Simulation summary

[r2SCAN meta-GGA] molybdenum at the symmetric [1-10] tilt boundary Σ3 (112) of fcc iridium, substitutional solute on the Ir site, 2.76 atoms nm⁻² (remark: the solute's site lies off the boundary plane): shortest molybdenum-iridium distance = 2.64 angstrom, net Bader charge of the Mo solute atom = 1.21 e, grain boundary expansion relative to the clean boundary, measured along the boundary normal = 0.01 angstrom